the gas-phase reaction SrF2 → SrF + F was studied in PBE0-D3(BJ), where its Sr-F bond length to the leaving ligand in the reactant equals 2.111 Å, its summed Wiberg-Mayer bond order to the departing ligand equals 0.25, its relaxed stretching force constant of the bond being broken equals 201 N/m, its QTAIM charge of the leaving ligand in the reactant equals -0.84 e and its electronic dissociation energy to unrelaxed fragments equals 557 kJ mol⁻¹.